DFT results

[r2SCAN meta-GGA] Zn diffusion within the Σ5 symmetric tilt grain boundary with (310) boundary plane and [001] tilt axis in fcc Cu (remark: this method missed its lab check): activation energy including any defect formation (along [001]) = 0.81 eV